Simulation summary

## product complex of the gas-phase reaction Ru(cyclo[CHCHCHCHN])(EtCp) + Si(NH2)4 → Ru(cyclo[CHCHCHCHN])(NHSi(NH2)3) + EtCpH, singlet; second reactant: a molecular model of an amino group; surface modeled: silicon nitride; EtCpH: 1-ethylcyclopentadiene
r2SCAN-D4//ωB97X-D3(BJ) results
remark: not checked against measurements
relative enthalpy at 298 K (vs. separated reactants): 132.5 kJ/mol